DFT results

BiSb3Te6 in R-3m, Sb 3d5/2 core level | HSE06 | binding energy from the valence band top: 526.12 eV